First-principles data

Sc2NiGa (space group P4/mmm), neutral Ni-on-Ga antisite, 32 atoms per supercell, pure elements as reference
functional: HSE06
remark: doubtful: it includes the strain energy of another functional's geometry
formation energy E_f: 0.5 eV

HfAgZn, (11-20) surface slab, ca. 9 Å thick, outermost silver exchanged for gold
functional: PBEsol
mean NN distance: 2.709 Å
out-of-plane distance between the outermost atoms: 7.109 Å
distance from a substituted site to the nearest host atom in the film: 2.714 Å

CsCl-type CoSi, Zn replacing Co, x_Zn = 12.5%
functional: LDA
electronic DOS in a window of about ±0.4 eV centered on the Fermi energy: 0.764 states/eV per atom
net spin magnetization integrated over the cell: 0.000 Bohr magnetons
max. atomic spin moment ms: 0.000 Bohr magnetons

SbTeI (space group C2/m), neutral Sb-on-I antisite, 36 atoms per supercell, pure elements as reference
functional: LDA
remark: doubtful: it includes the strain energy of another functional's geometry
formation energy E_f: 2.4 eV

MgAl2Se4, In replacing Al in a sheet, site fraction 1/8
functional: mBEEF
calculated largest Eg near the Fermi energy: 1.700 eV
calculated energy gap between occupied and unoccupied states: 1.700 eV

Rb2LiCrI6 (space group P-3m1)
functional: LDA
C44: -2.51 GPa

Cs3ClBr2 (space group P-3m1)
functional: evGW0@r²SCAN
calculated largest Eg near the Fermi energy: 7.347 eV
calculated energy gap between occupied and unoccupied states: 7.347 eV

ordered Cd0.125Hg0.125Zn0.75Te0.375Se0.625 (space group Cm)
functional: PBEsol
remark: doubtful: the gap is so narrow that the bands may be inverted
me*: 0.05 m_0

Ru3CoNi2Al6 (space group Amm2), Ag substituting for Ru (next to 8 Al, 2 Co, 1 Ni and 3 Ru), 1 in 6
functional: MACE-MPA-0 (machine-learned potential)
substitutional energy: 1.3 eV

Ti6IrBi (space group Pm-3)
functional: PBEsol
electronic DOS in a window of about ±0.4 eV centered on the Fermi energy: 1.175 states/eV per atom

Hf5Si3 (space group P6_3/mcm), Ru replacing Si, site fraction 1/12
functional: PBEsol
electronic DOS in a window of about ±0.4 eV centered on the Fermi energy: 0.588 states/eV per atom

MoPd7 (space group I4/mmm), (100) surface, 9.7 Å film
functional: HSE06
remark: doubtful: it includes the strain energy of another functional's geometry
surface energy: 1.8 J/m^2

SnSe2 (space group R-3m), sheet, 1 layer
functional: MS-PBEl
EA: 5.0 eV
expt.: SnSe2 (P-3m1): electron affinity 5.18 eV (n-type)

Cd3SnSe4 (space group I-42m)
functional: AM05
remark: doubtful: it includes the strain energy of another functional's geometry
formation enthalpy: -0.5 eV per atom

Zr5Te4 (space group I4/m), (101)-oriented surface, thickness t = 10.8 Å
functional: HSE06
WF: 3.4 eV

AlPS2Se2 (space group P222), neutral S vacancy, 24-atom cell
functional: DD-r²SCANH
calculated largest Eg near the Fermi energy: 3.346 eV
calculated energy gap between occupied and unoccupied states: 3.346 eV

Ti2NiAl (space group I4/mmm)
functional: HSE06
calculated band gap Eg: 0.0 eV

MgY4Zn2Al (space group R-3m), (10-10)-oriented surface, thickness t = 5.9 Å
functional: HSE06
electronic DOS in a window of about ±0.2 eV centered on the Fermi energy: 0.797 states/eV per atom

TiIn2 (space group Cmmm)
functional: PBEsol
remark: without LO-TO splitting
highest optical phonon frequency at Γ: 223 cm^-1

ordered Hf0.5Zr1.5MoSi2 (space group Amm2)
functional: PBEsol
formation enthalpy: -0.9 eV per atom

BiSb23Te24 (space group P3m1)
functional: r²SCANh
remark: doubtful
calculated energy gap between occupied and unoccupied states: 0.163 eV

cubic perovskite MgTlF3, neutral Cu interstitial, 40 atoms per supercell
functional: PBEsol
calculated largest Eg near the Fermi energy: 1.210 eV
calculated energy gap between occupied and unoccupied states: 0.000 eV

ordered Mg0.2Zn0.8Rh (space group P4/mmm)
functional: HISS
remark: doubtful: the average over energy may be far from the value at the Fermi level itself, and can even change the other way
electronic DOS in a window of about ±0.4 eV centered on the Fermi energy: 0.328 states/eV per atom

ordered PbS0.6Se0.2Te0.2 (space group Imm2), (100)-oriented surface, thickness t = 8.5 Å
functional: PBEsol
surface energy: 0.3 J/m^2